{"formula": "tetragonal HfGeO₄", "sg": "P-42₁m", "xc": "AM05", "harmonic average of the effective mass of holes over crystal directions [m_0]": 1.943}
{"formula": "β-Ge₃N₄", "sg": "P6₃/m", "xc": "DFT (LDA)", "harmonic average of the effective mass of holes over crystal directions [m_0]": 1.764}
{"formula": "Zn2SnSiO6", "sg": "P21/c", "xc": "LAK", "remark": "doubtful", "harmonic average of the effective mass of holes over crystal directions [m_0]": 6.643}
{"formula": "monoclinic Cd₄SSe₃", "sg": "Cm", "case": "uniaxial [010] strain of +2%", "xc": "DFT-PBEsol", "harmonic average of the effective mass of holes over crystal directions [m_0]": 0.187, "strain-induced change in total energy [meV/atom]": 1.408, "axial stress under uniaxial loading (tensile positive) [GPa]": 0.876}